DFT results

MnZnF<sub>4</sub> (space group #88)
functional: PET-OMat-S (machine-learned potential)
remark: not the ground state
elastic stiffness coefficient c<sub>11</sub>: 131.3 GPa
elastic stiffness coefficient c<sub>12</sub>: 79.26 GPa
elastic stiffness coefficient c<sub>13</sub>: 43.95 GPa
elastic stiffness coefficient c<sub>33</sub>: 90.71 GPa
elastic stiffness coefficient c<sub>44</sub>: 7.69 GPa

hafnium zirconate (space group #115), +2.4% isotropic strain within the (001) plane
functional: PBEsol
average ε<sub>∞</sub>: 5.404